First-principles data

(10-11) Chevrel phase ErMo6S8 surface
functional: r²SCAN
surface energy: 0.59 J/m²

ZrNbGe (space group Pnma), (111) surface
functional: r²SCAN
surface energy: 2.29 J/m²

Gd2Ni7 (space group R-3m), (10-11) surface
functional: r²SCAN
surface energy: 1.85 J/m²

(103) CaAl2Si2 surface (space group I4/mmm)
functional: r²SCAN
surface energy: 0.57 J/m²

KCuSn3 (space group I4mm), (101) surface
functional: r²SCAN
surface energy: 0.47 J/m²

(010) Mn5Si surface (space group C2/m)
functional: r²SCAN
surface energy: 1.67 J/m²

(013) ScZrGe4 surface (space group Amm2)
functional: r²SCAN
surface energy: 1.23 J/m²

(210) Rb3Pd4F12 surface (space group Im-3m)
functional: r2SCAN+rVV10
surface energy: 0.61 J/m²

(100) Al5Ge surface (space group Cmmm)
functional: GGA-PBEsol
surface energy: 0.92 J/m²

(01-18) ordered Mg0.5Zn0.5Te0.5Se0.5 surface (space group R3m)
functional: r²SCAN
surface energy: 0.40 J/m²

(110) La2MgRu2 surface (space group C2/c)
functional: r²SCAN
surface energy: 1.03 J/m²

L12 Ni3Sn (space group Pm-3m), (211) surface, no spin
functional: r²SCAN
surface energy: 1.89 J/m²

CaSi(BO3)2 (space group R-3), (01-18) surface
functional: r²SCAN
surface energy: 0.94 J/m²

Cu10Hg3Zn2Sn5S20 (space group C2), (31-2) surface
functional: r²SCAN
remark: may be polar
surface energy: 0.47 J/m²

(0001) Pt4Ag surface (space group R-3m)
functional: r²SCAN
surface energy: 1.39 J/m²

(12-32) rhombohedral perovskite potassium metaniobate surface
functional: r2SCAN+rVV10
surface energy: 1.19 J/m²

ZrFeSb (space group F-43m), (100) surface
functional: r²SCAN
surface energy: 1.56 J/m²

(011) CsDyZnSe3 surface (space group Cmcm)
functional: r2SCAN+rVV10
surface energy: 0.51 J/m²

CrHf15O32 (space group Cm), (001) surface
functional: r²SCAN
remark: may be polar
surface energy: 1.29 J/m²

(101) NiAl8Si7O28 surface (space group P1)
functional: r²SCAN
remark: may be polar
surface energy: 1.39 J/m²

(10-13) BaSr2O3 surface (space group P-3m1)
functional: r²SCAN
surface energy: 0.65 J/m²

Zr8C3O2 (space group C2/m), (100) surface
functional: r²SCAN
surface energy: 1.60 J/m²

(11-23) Nb2Ni3Ga surface (space group P6_3/mmc)
functional: r²SCAN
surface energy: 2.44 J/m²

(21-31) Fe7PtSe16 surface (space group R-3)
functional: r²SCAN
surface energy: 0.63 J/m²

MoB3 (space group R-3m), (11-23) surface
functional: GGA-PBEsol
surface energy: 2.99 J/m²

ScVO4 (scandium orthovanadate) (space group Cmcm), (010) surface
functional: r2SCAN+U
surface energy: 0.79 J/m²

(11-1) Ca2TiWO6 surface (space group P2_1/c)
functional: r2SCAN+U+rVV10
surface energy: 1.56 J/m²

(01-12) BiSc(BO3)2 surface (space group R-3)
functional: r2SCAN+rVV10
surface energy: 0.96 J/m²

Hf5Ge4 (space group Pnma), (121) surface
functional: r²SCAN
surface energy: 1.79 J/m²

(01-11) Ti2Mn4Al3 surface (space group P-3m1)
functional: r²SCAN
surface energy: 1.84 J/m²

(10-12) LaNiAs surface (space group P6_3/mmc), no spin
functional: r²SCAN
surface energy: 1.19 J/m²

AgBe16Sn15As32 (space group P-4), (110) surface
functional: r²SCAN
surface energy: 0.80 J/m²